{"formula": "MgHgTe2", "sg": "I-42d", "xc": "N12", "energy of formation [eV/atom]": -0.39}
{"formula": "PdNi3GeSi3", "sg": "R3", "case": "Pt substituting for Pd, 1 in 4", "xc": "HSE06 hybrid DFT", "density of states within about 0.4 eV of the Fermi level [states/eV per atom]": 0.272}
{"formula": "rhombohedral ordered Mg0.25Cd0.5Zn0.25S", "sg": "R3m", "case": "(11-20) surface, 4.0 Å thin film", "xc": "DFT (PBEsol)", "ionization energy [eV]": 6.06}
{"formula": "B-V2O5", "sg": "C2/c", "case": "Re substituting for V, 1 in 8", "expt.": "undoped V2O5 (Pmmn): band gap = 2.35 eV", "xc": "PBE0-1/3", "remark": "doubtful: the cell isn't fully relaxed", "calculated widest gap near the Fermi level [eV]": 3.890, "calculated gap between filled and empty levels [eV]": 3.890, "net spin moment of the cell [μB]": 2, "largest spin moment on one atom [μB]": 0.778}